Task: estimate the HSE06 result for Gd2Ti2O7 (space group Fd-3m).
Answer: largest atomic magnetic moment 6.83 μB, Js 0.00 T and magnetic energy difference ΔE = E_other − EFM (lowest-energy other order) -2 meV per magnetic atom
In experiments on it, the ordered moment is 1.9 μB (pyrochlore, for Gd, 0.25 K, less ordered Gd sublattice (1/4 of sites), 4-k model, neutron diffraction).

Task: estimate the r2SCAN+rVV10 result for CsIn16Ni18RbSb4 (space group R3m) (remark: the magnetic order is undecided).
Answer: largest atomic magnetic moment 0.14 μB, Js 0.01 T, absolute spin polarisation at the Fermi level 6 % and magnetic energy difference ΔE = E_other − EFM (lowest-energy other order) 1 meV per magnetic atom

Task: estimate the r2SCAN+U result for Hf3O24RaV8 (space group P-1) (remark: the magnetic order is undecided).
Answer: largest atomic magnetic moment 0.72 μB, Js 0.05 T and magnetic energy difference ΔE = E_other − EFM (lowest-energy other order) 0.0 meV per magnetic atom

Q: What does HSE06 give for FeGaLa2O6 (space group P21/c)?
A: The largest atomic magnetic moment is 3.98 μB and the magnetic energy difference ΔE = E_other − EFM (lowest-energy other order) is -155 meV per magnetic atom.

Task: estimate the r²SCAN result for AlOZr3 (space group Pm-3m) (remark: the magnetic order is undecided).
Answer: largest atomic magnetic moment 0.09 μB, Js 0.10 T, absolute spin polarisation at the Fermi level 5 % and magnetic energy difference ΔE = E_other − EFM (lowest-energy other order) 0.7 meV per magnetic atom

Q: What does HSEsol give for Ag4GdIr3O32S8 (space group C2/m) (remark: the magnetic order is undecided)?
A: The largest atomic magnetic moment is 6.83 μB and the Js is 0.13 T.

Q: What does r²SCAN give for B6Ba2BrCo6Gd2 (space group I4/mmm) (remark: the magnetic order is undecided)?
A: The largest atomic magnetic moment is 7.05 μB, the Js is 0.00 T, the absolute spin polarisation at the Fermi level is 0.00 % and the magnetic energy difference ΔE = E_other − EFM (lowest-energy other order) is 0.0 meV per magnetic atom.

Q: What does r²SCAN give for CaGd5N8Sm2 (space group I4/mmm) (remark: 4f moments left out)?
A: The largest atomic magnetic moment is 6.92 μB, the Js is 1.59 T, the absolute spin polarisation at the Fermi level is 99 % and the magnetic energy difference ΔE = E_other − EFM (lowest-energy other order) is 23 meV per magnetic atom.